First-principles data

According to DFT (PBEsol), substitutional Re on the Mo site (next to 2 Mo and 6 V) in Mo4V3 [#148] (1 in 16) has a density of states N(E) averaged over approximately EF ± 0.4 eV of 0.677 states/eV per atom.
At the DFT (PBEsol) level, a (10-10)-oriented surface of GaMg2 [#189] (14.0 Å film) shows a density of states N(E) averaged over approximately EF ± 0.2 eV of 0.396 states/eV per atom.
At the DFT (PBEsol) level, a neutral Li vacancy in a sheet of LiSnBr3 (20-atom cell) (remark: doubtful) shows a vacuum work function of 5.96 eV.
According to BEEF-vdW, IrV3Zr2 [#166] has a volume per atom of 16.7 Å3/atom.
According to r2SCAN-L, Ni7Si [#225] has a density of states N(E) averaged over approximately EF ± 0.4 eV of 1.082 states/eV per atom, a spin polarization near EF of -48.99 % and a maximum spin magnetic moment on a single atom of 0.641 μ_B.
At the DFT (PBEsol) level, Cu4CoSn2S7 [C2] (remark: not the ground state) shows a total magnetic moment per atom of 0.21 μB/atom.
At the DFT (PBEsol) level, the (11-20) surface of MgHgS2 [R-3m] (5.9 Å film) shows a CBM depth below vacuum of 3.71 eV.
At the SCAN level, Bi substituting for Ru in Ru2Al3 [I4/mmm] (1 in 10) (remark: doubtful: it includes the strain energy of another functional's geometry) shows a substitution energy E_sub of 5.08 eV.